Calculated properties

Q: What does DFT-LDA give for Ca2Mg4Zn in R-3m?
A: The volume is 24 Å^3/atom.

Task: estimate the DFT (PBEsol) result for PdAu5InSb in Amm2.
Answer: average distance between Au and its 12 nearest neighbours 2.939 Å

Task: estimate the DFT (PBEsol) result for In substituting for Zn in AgZn2MnS4 in I-42m (1 in 8).
Answer: ΔE_sub 0.0 eV

Q: What does DFT (PBEsol) give for Pb5S2SeTe2 in C2/m?
A: The polycrystalline shear modulus in the Voigt-Reuss-Hill approximation is 28.49 GPa, the E_VRH is 72.07 GPa, the Voigt-Reuss-Hill Poisson ratio ν_VRH is 0.265, the longitudinal sound speed in the polycrystalline material is 3.300 km s⁻¹ and the polycrystalline transverse sound velocity is 1.867 km s⁻¹.

Task: estimate the DFT-LDA result for SrIrGe3 in I4mm.
Answer: N(E) within ~0.2 eV of EF 0.344 states/eV per atom

Q: What does DFT (r2SCAN) give for P at the Te position in Pt2Bi3Te in P-3 (1 in 6) (remark: doubtful)?
A: The N(E) within ~0.4 eV of EF is 0.471 states/eV per atom.

Q: What does OFR2 give for a neutral Y vacancy in YTaAl in P4/nmm (24-atom cell, from the pure elements) (remark: doubtful: it includes the strain energy of another functional's geometry)?
A: The E_f is 3.5 eV.

Q: What does DFT (r2SCAN) give for the (001) face of Mg2Ni4C in I41/amd (5.6 Å film)?
A: The avg. NN distance rNN is 2.080 Å, the slab thickness between the outermost nuclei is 4.019 Å and the smallest interatomic separation is 1.788 Å.